C (Fd-3m), interstitial Zn, charge -1, 1 unpaired electron by HSE06 (remark: from a small supercell, whose images affect the defect strongly) -> d(Zn–C) for the 4th nearest C atom 1.78 Å, Zn–C stretching force constant for the 4th nearest C atom 23.2 eV/Å², d(Zn–C) for the 5th nearest C atom 1.89 Å, Zn–C stretching force constant for the 5th nearest C atom 12.2 eV/Å²
a-In–Ga–Zn–O with cation ratio In:Ga:Zn = 2:1:1, metal with a share of the trapped electrons at an O vacancy (charge 0) by LAK ΔSCF on r²SCAN geometries (remark: not checked against measurements; a learned potential made the glass; some sites may ionize in a larger cell) -> Ga 2p BE shift vs. the defect-free film's Ga mean (average of 16 Ga sites) -0.29 eV, minimum Ga 2p core-level shift (CLS) across 16 Ga sites, referenced to the mean Ga binding energy in the defect-free film -0.65 eV, Ga 2p core-level binding energy shift relative to the Ga average in the defect-free film (maximum over 16 sites where the atom is Ga) 0.04 eV, Ga 2p binding energy shift scatter (1σ, 16 sites where the selected atom is Ga) 0.20 eV, Zn 2p BE shift vs. the defect-free film's Zn mean (average of 5 Zn sites) 0.19 eV, minimum Zn 2p core-level shift (CLS) across 5 Zn sites, referenced to the mean Zn binding energy in the defect-free film -0.23 eV
amorphous In-Zn-O with In:Zn = 1:2, In atom (neighbours O at 2.10, 2.16, 2.16, 2.22, 2.30 and 2.56 Å; nearest metal Zn at 3.06 Å; 4.36 Å from the defect) at interstitial H (charge 0; as H on metal; nearest metals Zn at 1.7 Å, In at 2.4 Å, Zn at 2.8 Å, In at 2.9 Å and Zn at 3.1 Å) by r2SCAN (remark: a learned potential made the glass; the structure isn't a minimum in HSE06; this form is never the stable one in HSE06) -> atomic s spin population ρs in the PAW sphere -0.002 electrons, atomic p spin population (PAW sphere) 0.000 electrons, nd↑ − nd↓ in the atom's PAW sphere 0.001 electrons
HCl adsorbed on GaN(0001) with 3/4 ML Cl (three Cl per four top Ga atoms), associative (non-dissociative) adsorption at 0.95 nm⁻² by RPBE-D3//r²SCAN+rVV10 (remark: not checked against measurements; the slab has an unscreened polarization field) -> energy of adsorption, negative when adsorption is favorable -0.18 eV
sinoite (N2OSi2), aluminum on the silicon site, atoms exchanged with reservoirs of the pure elements by HSE06 (remark: a lower state may be missing; not checked against measurements) -> energy of defect formation with the Fermi level at the gap centre -0.22 eV, stable charge state q at midgap EF -1 e, energy of formation for net charge +1 with the electron chemical potential at the VBM 2.26 eV, energy of formation for net charge 0 with the electron chemical potential at the VBM 2.33 eV, energy of formation for net charge -1 with the electron chemical potential at the VBM 3.08 eV
Au2GaMg (P63/mmc, No. 194), structure optimized with r2SCAN by r²SCAN + Boltzmann transport with a constant mean free path (remark: this method missed its lab check; so anisotropic that a polycrystal's value can lie far from the mean) -> single-band carrier concentration at 295 K from the absolute value of the mean RH 2.03 ×10²² cm⁻³, μH(295 K) per nm of mean free path 2.18 cm² V⁻¹ s⁻¹
a-In–Ga–Zn–O with cation ratio In:Ga:Zn = 2:1:2, O atom (bonded to 1 In and 2 Zn; 3.07 Å from the defect) at an O vacancy holding one H (charge -1; as H on metal; the missing O was bonded to 3 In; nearest metals In at 2.1 Å, In at 2.1 Å, In at 2.2 Å, Ga at 3.3 Å and In at 3.3 Å) by r2SCAN (remark: not checked against measurements; a learned potential made the glass; metals trap two of the electrons, and in HSE06 such forms are almost never as stable as charge +1; without the cell's charged background, about 0.2 eV higher per unit of positive charge; with the core hole its sign may differ) -> initial-state O 1s core-level binding energy shift relative to the O average in the defect-free film -0.11 eV, initial-state contribution to the O 1s binding energy shift, referenced to the same atom with no defect present 0.02 eV
W-doped Ti(0001) (one substitutional dopant, site 4.5 Å below the surface) by RPBE on rescaled rev-vdW-DF2 geometries (remark: the same calculation in rev-vdW-DF2 missed its lab check on pure metals; magnetic, but relaxed without spin) -> reaction energy ΔE for host + W(s) → W-substituted host + Ti(s) 0.69 eV
a-In–Ga–Zn–O with cation ratio In:Ga:Zn = 1:4:1, Ga atom (bonded to 4 O; 3.89 Å from the defect) at an O vacancy holding one H (charge +1; as H on metal; the missing O was bonded to 3 Ga; nearest metals Ga at 1.8 Å, Ga at 2.0 Å, Ga at 2.2 Å, Ga at 3.1 Å and Zn at 3.1 Å) by LAK on r²SCAN geometries (remark: such values missed their lab check; a learned potential made the glass; the sign means little, as η is near 1) -> C_Q(⁷¹Ga) 11.2 MHz
bixbyite In2O3 (Ia-3, No. 206), complex of fluorine on the oxygen site and magnesium on the indium site, charge +1, spin 1/2, on the In site with 6 O at a mean 2.18 Å, about C1 symmetry, nucleus: In with 6 O at 2.12 to 2.29 Å, 2.29 Å from the atom with the most spin by r²SCAN on HSE06 geometries -> quadrupolar coupling constant CQ of ¹¹⁵In 159 MHz, spin-up minus spin-down electron count in the atom's Voronoi cell -0.005 electrons
the gas-phase reaction Ni(EtCp)2 + H2 → Ni(EtCp)H + EtCpH by PBE0-D3(BJ) -> modulus of the imaginary harmonic frequency of the transition structure 1029 cm^-1, H···H separation in the TS geometry for the bond undergoing cleavage 1.151 Å, breaking Ni-C bond length in the transition state 3.155 Å, length of the incipient C-H bond at the first-order saddle point 1.306 Å, length of the incipient Ni-H bond at the first-order saddle point 1.621 Å
α-cristobalite SiO2(101) with a single-silanol density of 4.9 nm⁻², band of the symmetric C-H stretch of CH3 bonded to Si (2 modes per cell) at the reacting site after the step O-H* + SiMe3Cl → O-SiMe2Cl* + CH4, 1.6 nm² supercell by rev-vdW-DF2 (remark: not checked against measurements; the product may have lower forms) -> IR band intensity per simulation cell (electric field along the surface normal) 1.2 km/mol
the reaction Mo((CH3)3CN)2(N(CH3)2)2* → Mo(CH3C(CH2)(CH3)N)((CH3)3CN)(N(CH3)2)2* + H* on Mo(110) precovered with 3.4 N(CH3)2 per nm², 1.75 nm² cell by harmonic transition-state theory on r²SCAN+rVV10//rev-vdW-DF2 (remark: the same calculation in rev-vdW-DF2 missed its lab check on clean surfaces' barriers; the layer rearranges into a higher form than its reference, and a lower one may exist; may be too fast, as any rise to the separated fragments isn't counted) -> log10(k1/s⁻¹), forward step, T = 200 °C 3.1, log10(k1/s⁻¹), forward step, T = 300 °C 3.4, log10(k1/s⁻¹), forward step, T = 400 °C 3.6, log10 of the reactive uptake coefficient at 300 °C, excluding site blocking by the layer -10.2
reaction Ru(Me-amd)2(CO)2(g) + 2 N2H4(g) → Ru(s) + 8 HCN(g) + 2 CO(g) + 9 H2(g), Me-amd: N,N'-dimethylacetamidinate by optB88-vdW//rev-vdW-DF2 (remark: this method missed its lab check, putting depositions too far uphill) -> electronic energy of reaction 13.59 eV, ΔG at 200 °C with each gas at 1 bar 0.36 eV, ΔG at 300 °C with each gas at 1 bar -1.85 eV, ΔG at 400 °C with each gas at 1 bar -4.07 eV
adsorbate-free Co (0001) facet, surface Co atom (bonded to 9 Co, and to N of the adsorbate; 0.2 Å above the adsorbate-free surface's top heavy atom) beside the adsorbed product of the step aniline → NHPh* + H* (aniline dissociates at a bond to H), areal coverage of 1.19 per square nanometer by r²SCAN on r²SCAN+rVV10 geometries (remark: the product may have lower forms) -> Co Bader charge (ground state) 0.19 e, Bader charge of Co with the core hole (hole charge included) 0.06 e, local spin moment ms(Co) in the ground state 1.89 μ_B, m_spin at the Co site (core hole present) 0.55 μ_B
aqueous-phase reaction with reactants H3PO4 + Si(OH)3(OB(OH)2) and products P(O)(OH)2(OB(OH)2) + Si(OH)4, 1 M in pure H2O, no dissociation, no explicit solvent waters by PBE0-D3(BJ)/SMD//B3LYP-D4 (remark: checked against only a few measurements) -> reaction free energy at 25 °C 7.2 kJ/mol
loss of Cl⁻ from TiH2Cl on gas-phase electron attachment to leave neutral TiH2 by PBE0-D3(BJ)//ωB97X-D3(BJ) (remark: not checked against measurements) -> thermochemical threshold at 0 K 1.13 eV
gas-phase dissociative ionization e⁻ + SnMeF3 → SnMeF2⁺ + F + 2 e⁻ by ωB97M-V//ωB97X-D3(BJ) (remark: not checked against measurements) -> thermochemical threshold at 0 K 13.21 eV
beta-Si3N4 (0001) (clean surface), surface N atom (bonded to 2 Si, and to C of the adsorbate; 0.4 Å below the adsorbate-free surface's top heavy atom) beside intact adsorbed CO, areal coverage of 0.67 per square nanometer by r²SCAN+rVV10 (remark: the surface is metastable, as it has a lower form) -> length of the shortest nitrogen–silicon bond 1.72 Å, longest N–Si bond length 1.76 Å, N(surface)-C(adsorbate) bond distance 1.33 Å
clean m-HfO2(-111) surface with an adsorbed Co_3 cluster, no chemical reaction with the support by PBEsol (remark: the same calculation in r2SCAN+rVV10 missed its lab check; the heaped form may be barely stable, or a saddle) -> energy of the heaped or upright form less the flat-lying form 0.39 eV
a-In–Ga–Zn–O with cation ratio In:Ga:Zn = 10:1:1, O atom (bonded to 3 In; 3.62 Å from the defect) at interstitial H (charge +1; as a hydroxyl; nearest metals In at 2.5 Å, In at 2.7 Å, Ga at 2.7 Å, In at 2.8 Å and In at 2.9 Å) by LAK on r²SCAN geometries (remark: such values missed their lab check; a learned potential made the glass; includes a lasting rearrangement of the glass) -> ¹⁷O quadrupole coupling C_Q (eQV_zz/h) 3.26 MHz
the reaction CH3C(CH3)C(CH3)CH3* → CH3C(CH2)C(CH3)CH3* + H* on Al-terminated RuAl(100) by rev-vdW-DF2 (remark: this method missed its lab check) -> barrier height from the adsorbed reactant to the transition state 0.97 eV, transition-state energy referenced to the vapour-phase reactant 0.33 eV
amorphous InGaZnO4 (cooled at 3 K/ps), O atom (bonded to 3 In and 1 Zn; 3.02 Å from the defect) at interstitial H (charge -1; as H on metal; nearest metals In at 1.9 Å, In at 2.0 Å, Ga at 2.7 Å, Ga at 2.8 Å and Zn at 3.0 Å) by r2SCAN (remark: such values missed their lab check; a learned potential made the glass; usually not the lowest form at this charge) -> ¹⁷O quadrupole coupling C_Q (eQV_zz/h) -1.21 MHz, quadrupolar asymmetry parameter ηQ 0.14
cleavage of the Mo–O bond by aqueous H2PO4⁻ in the MoO2(OH)-OMoO2OH cluster model of MoO3, 3 additional explicit water molecules, 1 M etchant, pathway in which the metal first binds the incoming group by ωB97M-V/SMD//B3LYP-D4 (remark: this method missed its lab check; includes the metal's uptake of water; the metal may hold too few waters; forms with a further bridge, which can be much lower, were left out) -> ΔG(separated reactants → reactant complex) at 25 °C -26.0 kJ/mol, ΔG_TS1 referenced to the separate reactants (Mo–O bond making and H transfer, T = 25 °C) -25.4 kJ/mol, ΔG(separated reactants → intermediate) at 25 °C, with the bond still intact and a new ligand other than water on the metal -38.4 kJ/mol, ΔGPC relative to isolated reactants (T = 25 °C) -19.4 kJ/mol
reaction 17 NiSi(s) + Ni(CH2CHCH2)Cp(g) → 9 Ni2Si(s) + 8 SiC(s) + 5 H2(g) by RPBE//rev-vdW-DF2 (remark: this method missed its lab check, putting depositions too far uphill) -> electronic energy of reaction -1.29 eV, ΔG at 200 °C with each gas at 1 bar -4.03 eV, ΔG at 300 °C with each gas at 1 bar -4.41 eV, ΔG at 400 °C with each gas at 1 bar -4.77 eV
dissociative ionization of gaseous SnH3(NCO) to SnH3⁺ + NCO + 2e⁻ by electron impact by PBE0-D3(BJ)//ωB97X-D3(BJ) (remark: not checked against measurements) -> thermochemical threshold at 0 K 11.46 eV
fcc Cu(111) / 1 atomic plane of rock-salt TiN(001) / fcc Cu(111) junction, films in order from the bottom, supercell of 5/3/5 surface cells, strained ≤ 2.3% to match, close-packed rows of each film at 14° then 14° to those of the film below, no misorientation between the two leads by r²SCAN + Landauer transport (remark: this method missed its lab check on sharp joins of pure metals; an idealized interface) -> AR 0.858 fΩ m², mean electron reflection probability 49.0 %, G/A (Landauer) 0.5710 ×10¹⁵ S/m²
ferroelectric LiNbO3 (R3c, No. 161), sulfur on the oxygen site by r²SCAN with HSE06 band edges (remark: an unsure finite-size correction; the host's gap is unsure) -> charge-state transition level (2+/6+) referenced to the VBM 2.39 eV, charge-state transition level (2+/6+) under the CBM 2.64 eV
gaseous Te(SiH3)2, name: bis(silyl)tellurium by PBE0-D3(BJ)//ωB97X-D3(BJ) (remark: not checked against measurements) -> ionization energy without geometry relaxation 8.44 eV, adiabatic IE 8.17 eV, adiabatic electron affinity 0.36 eV, anion vertical detachment energy 1.78 eV
amorphous Ga-Zn-O with Ga:Zn = 1:2, O atom (bonded to 1 Ga and 2 Zn; 3.55 Å from the defect) at an O vacancy holding one H (charge +1; as H on metal; the missing O was bonded to 2 Ga and 2 Zn; nearest metals Ga at 1.7 Å, Zn at 2.5 Å, Zn at 2.7 Å, Zn at 3.4 Å and Ga at 3.6 Å) by LAK on r²SCAN geometries (remark: such values missed their lab check; a learned potential made the glass; includes a lasting rearrangement of the glass) -> ¹⁷O quadrupole coupling C_Q (eQV_zz/h) 5.10 MHz
amorphous In-Ga-Zn oxide (In:Ga:Zn = 3:1:1), In atom (bonded to 6 O; 2.67 Å from the defect) at interstitial H (charge -1; as a hydroxyl; nearest metals In at 2.7 Å, In at 2.7 Å, In at 2.9 Å, In at 3.0 Å and Ga at 3.0 Å) by r2SCAN (remark: not checked against measurements; a learned potential made the glass; metals trap two of the electrons, and in HSE06 such forms are almost never as stable as charge +1; without the cell's charged background, about 0.2 eV higher per unit of positive charge; with the core hole its sign may differ) -> initial-state In 1s core-level binding energy shift relative to the In average in the defect-free film 0.06 eV, initial-state contribution to the In 1s binding energy shift, referenced to the same atom with no defect present 0.02 eV
Si0.5Ge0.5(100)-(2×1), with one H on each dimer atom, band of the Ge-H stretch of GeH bonded to Ge and two Si (one mode per cell) at the reacting site after the step Si-H* + Hf(NMe2)4 → Si-Hf(NMe2)3* + HNMe2, 1.2 nm² cell by PBEsol (remark: one random arrangement of the alloy; the product may have lower forms) -> bond length averaged over the stretching bonds 1.553 Å